FeSb2 (#58); r2SCAN meta-GGA; highest phonon frequency: 272 cm-1; mean phonon frequency: 157 cm-1; Debye temperature of the mean phonon frequency: 300 K; widest phonon gap: 32 cm-1; zero point energy: 29.1 meV/atom; isochoric specific heat at 298 K: 0.237 J/(g K); vs measured: Debye temperature = 327 K (from 270-560 K data, Mössbauer isomer shift)
Ba3SrIr2O9 (#15); r2SCAN meta-GGA (remark: may be too low, without LO-TO splitting); highest phonon frequency: 767 cm-1
Ba6IrP2Br3 (#12); r2SCAN+rVV10; highest phonon frequency: 250 cm-1; highest longitudinal phonon frequency at gamma: 250 cm-1; mean phonon frequency: 100 cm-1; Debye temperature of the mean phonon frequency: 191 K; widest phonon gap: 36 cm-1; zero point energy: 18.5 meV/atom
GdTi2O5 (#55); r2SCAN+U; highest phonon frequency: 850 cm-1; highest longitudinal phonon frequency at gamma: 850 cm-1; mean phonon frequency: 359 cm-1; Debye temperature of the mean phonon frequency: 688 K; widest phonon gap: 45 cm-1; zero point energy: 66.7 meV/atom
CsGdHgSe3 (#63); r2SCAN+rVV10; highest phonon frequency: 200 cm-1; highest longitudinal phonon frequency at gamma: 200 cm-1; mean phonon frequency: 102 cm-1; Debye temperature of the mean phonon frequency: 197 K; widest phonon gap: 0 cm-1; zero point energy: 19.1 meV/atom
L12 Ni3Sn (Pm-3m); r2SCAN meta-GGA; highest phonon frequency: 276 cm-1; mean phonon frequency: 177 cm-1; Debye temperature of the mean phonon frequency: 340 K; widest phonon gap: 0 cm-1; zero point energy: 32.9 meV/atom; isochoric specific heat at 298 K: 0.317 J/(g K)
Gd2Si2O7 (#92); r2SCAN meta-GGA; highest phonon frequency: 1058 cm-1; highest longitudinal phonon frequency at gamma: 1058 cm-1; mean phonon frequency: 437 cm-1; Debye temperature of the mean phonon frequency: 839 K; widest phonon gap: 104 cm-1; zero point energy: 81.3 meV/atom
YSb5O12 (#166); r2SCAN meta-GGA; highest phonon frequency: 840 cm-1; highest longitudinal phonon frequency at gamma: 828 cm-1; mean phonon frequency: 365 cm-1; Debye temperature of the mean phonon frequency: 701 K; widest phonon gap: 56 cm-1; zero point energy: 68.0 meV/atom
MgZnNiF6 (#163); r2SCAN+U; highest phonon frequency: 559 cm-1; highest longitudinal phonon frequency at gamma: 559 cm-1; mean phonon frequency: 293 cm-1; Debye temperature of the mean phonon frequency: 562 K; widest phonon gap: 0 cm-1; zero point energy: 54.4 meV/atom
Ca2GaRuO6 (#14); r2SCAN meta-GGA; highest phonon frequency: 761 cm-1; mean phonon frequency: 345 cm-1; Debye temperature of the mean phonon frequency: 662 K; widest phonon gap: 72 cm-1; zero point energy: 64.2 meV/atom; isochoric specific heat at 298 K: 0.562 J/(g K)
Cr4V2O9 (#165); r2SCAN+U; highest phonon frequency: 705 cm-1; mean phonon frequency: 407 cm-1; Debye temperature of the mean phonon frequency: 780 K; widest phonon gap: 0 cm-1; zero point energy: 75.6 meV/atom; isochoric specific heat at 298 K: 0.596 J/(g K)
orthorhombic perovskite ScAlO3; r2SCAN meta-GGA; highest phonon frequency: 811 cm-1; highest longitudinal phonon frequency at gamma: 811 cm-1; mean phonon frequency: 435 cm-1; Debye temperature of the mean phonon frequency: 835 K; widest phonon gap: 0 cm-1; zero point energy: 80.9 meV/atom
SrCaMgSbAs (#36); r2SCAN+rVV10; highest phonon frequency: 293 cm-1; highest longitudinal phonon frequency at gamma: 292 cm-1; mean phonon frequency: 149 cm-1; Debye temperature of the mean phonon frequency: 286 K; widest phonon gap: 0 cm-1; zero point energy: 27.8 meV/atom
In3GaO6 (#206); r2SCAN meta-GGA; highest phonon frequency: 646 cm-1; mean phonon frequency: 338 cm-1; Debye temperature of the mean phonon frequency: 648 K; widest phonon gap: 0 cm-1; zero point energy: 62.8 meV/atom; isochoric specific heat at 298 K: 0.384 J/(g K)
MnInAlTe4 (I-4); r2SCAN+rVV10; highest phonon frequency: 327 cm-1; highest longitudinal phonon frequency at gamma: 324 cm-1; mean phonon frequency: 136 cm-1; Debye temperature of the mean phonon frequency: 260 K; widest phonon gap: 58 cm-1; zero point energy: 25.2 meV/atom
TlCl2 (#88); r2SCAN+rVV10; highest phonon frequency: 295 cm-1; highest longitudinal phonon frequency at gamma: 295 cm-1; mean phonon frequency: 115 cm-1; Debye temperature of the mean phonon frequency: 220 K; widest phonon gap: 119 cm-1; zero point energy: 21.3 meV/atom
Ba2CuZnO2Se2 (P3m1); r2SCAN meta-GGA; highest phonon frequency: 570 cm-1; mean phonon frequency: 175 cm-1; Debye temperature of the mean phonon frequency: 336 K; widest phonon gap: 77 cm-1; zero point energy: 32.6 meV/atom; isochoric specific heat at 298 K: 0.310 J/(g K)
Li2C2N8·2H2O (#2); r2SCAN+rVV10; highest phonon frequency: 3323 cm-1; highest longitudinal phonon frequency at gamma: 3323 cm-1; mean phonon frequency: 895 cm-1; Debye temperature of the mean phonon frequency: 1716 K; widest phonon gap: 1451 cm-1; zero point energy: 166.4 meV/atom
tetragonal Tm2Ge2O7; r2SCAN meta-GGA; highest phonon frequency: 910 cm-1; highest longitudinal phonon frequency at gamma: 910 cm-1; mean phonon frequency: 377 cm-1; Debye temperature of the mean phonon frequency: 724 K; widest phonon gap: 120 cm-1; zero point energy: 70.1 meV/atom
CsVF4 (P2/c); r2SCAN+U; highest phonon frequency: 662 cm-1; highest longitudinal phonon frequency at gamma: 653 cm-1; mean phonon frequency: 250 cm-1; Debye temperature of the mean phonon frequency: 479 K; widest phonon gap: 28 cm-1; zero point energy: 46.5 meV/atom
CaCu6O8 (#225); r2SCAN meta-GGA (remark: may be too low, without LO-TO splitting); highest phonon frequency: 578 cm-1
Y2MgCu2 (P4/mbm); r2SCAN meta-GGA; highest phonon frequency: 217 cm-1; mean phonon frequency: 133 cm-1; Debye temperature of the mean phonon frequency: 255 K; widest phonon gap: 0 cm-1; zero point energy: 24.7 meV/atom; isochoric specific heat at 298 K: 0.365 J/(g K)
fluorite-type PtIn2; r2SCAN meta-GGA; highest phonon frequency: 167 cm-1; mean phonon frequency: 110 cm-1; Debye temperature of the mean phonon frequency: 211 K; widest phonon gap: 0 cm-1; zero point energy: 20.5 meV/atom; isochoric specific heat at 298 K: 0.172 J/(g K)
Ba2FeSbO6 (#225); r2SCAN+U; highest phonon frequency: 709 cm-1; mean phonon frequency: 300 cm-1; Debye temperature of the mean phonon frequency: 575 K; widest phonon gap: 86 cm-1; zero point energy: 55.8 meV/atom; isochoric specific heat at 298 K: 0.374 J/(g K)